crystal  symmetry  method  remark  result
Sr3WO6  P21/c  DFT-r2SCAN  -  D_calc 6.11 g cm⁻³; formation energy ΔE_cp relative to the most competing phases 6 meV per atom; cohesive energy (E_coh) 6.02 eV/atom
In3Te2(10-14) surface  R-3m, No. 166  DFT-r2SCAN  perhaps lowered by a distortion  surface formation energy 0.1 J/m2